Calculated properties

[PET-OMAD-S+D3(BJ) (machine-learned potential)] Cd2Cl3Br (space group P-6m2): average volume per atom = 29.1 Å3/atom
[MACE-MPA-0 (machine-learned potential)] HfZrO4 (space group P-4m2): elastic stiffness constant C11 = 332.4 GPa, elastic stiffness constant C12 = 233.5 GPa, elastic stiffness constant C13 = 59.28 GPa, elastic stiffness constant C33 = 276.1 GPa, elastic stiffness constant C44 = -12.78 GPa